First-principles data

| Crystal | Symmetry | System | Method | Remark | Result |
|---|---|---|---|---|---|
| dipolar dissociation (DD) channel e⁻ + WO2 → O⁻ + [WO]⁺ + e⁻ (gas phase) | - | - | CCSD(T)//ωB97X-D3(BJ) | not checked against measurements; some of this molecule's thresholds have a large triples correction | thermochemical threshold energy at 0 K 13.28 eV |
| La10Si8O3 | P6/mmm | r2SCAN structure | r2SCAN + spin-orbit coupling + Boltzmann transport with a constant mean free path | the same calculation in r2SCAN missed its lab check | ordinary weak-field Hall coefficient at 295 K (negative if electron-like) (field along a) 1.41 ×10⁻¹⁰ m³/C; ordinary weak-field Hall coefficient at 295 K (negative if electron-like) (field along c) -6.13 ×10⁻¹⁰ m³/C; ordinary weak-field Hall coefficient at 295 K (negative if electron-like) (averaged over directions) -1.11 ×10⁻¹⁰ m³/C |